Computed values

| formula | space group | case | functional | remark | isotropic hyperfine constant a(²⁹Si) [MHz] | anisotropic ²⁹Si hyperfine constant b (A∥ = a + 2b) [MHz] |
|---|---|---|---|---|---|---|
| 4H-SiC | P63mc | Mg on Si's site next to S on C's site, 4H polytype, charge +1, spin 1/2, on the quasi-cubic site of C and the quasi-cubic site of Si, about C1 symmetry, nucleus: Si with 4 C at 1.87 to 1.91 Å, 1.87 Å from the atom with the most spin | r2SCAN on HSE06 geometries | the isotropic part lacks core polarization | 22.6 | 0.28 |
| Si | - | $\mathrm{Au_{Si}}$–$\mathrm{Mn_{i}}$ pair, charge -1, spin 5/2, about C3v symmetry, nucleus: Si with 4 Si at 2.32 to 2.36 Å, 4.82 Å from the atom with the most spin, mean of 3 alike | r2SCAN on HSE06 geometries | sensitive to the k-mesh; the isotropic part lacks core polarization | -13.1 | -1.23 |